Sn4PtS8Se2 (Cm), point defect P_Se (site 2 of 2), substituted fraction x = 1/4
functional: HSE06+D3(BJ)
calculated widest gap near the Fermi level: 0.782 eV
calculated gap between filled and empty levels: 0.457 eV
net spin moment of the cell: 1 μB
largest spin moment on one atom: 0.424 μB

Ga6N3P2As (C222), Hg substituting for Ga (site 2 of 2), 8.33% Hg
functional: HISS
remark: doubtful: the cells may be in different spin or electronic states, so their differences needn't come from the stated change
calculated widest gap near the Fermi level: 0.736 eV